First-principles data

Q: What does r2SCAN+U give for Sn2MoO6 (P42/mnm) (remark: has imaginary modes; without LO-TO splitting)?
A: The highest Γ-point phonon frequency is 764 cm^-1.

Task: estimate the r2SCAN+U result for SnVO4 (Cmmm) (remark: without LO-TO splitting).
Answer: highest Γ-point phonon frequency 789 cm^-1